Calculated properties

With PBEsol on r2SCAN geometries, we obtain for the Ir_C defect in V₂AlC (space group P6₃/mmc) (remark: not checked against measurements) a defect formation energy of dissolved Ir, carbon chemical potential from diamond, Ir from its bulk of 5.54 eV.
With optB86b-vdW on r2SCAN geometries, we obtain for the Pd_Si defect in TiSi (space group Pnma) (remark: not checked against measurements) a dissolution energy of Pd with elemental bulk Pd and Si as reference states of 1.15 eV.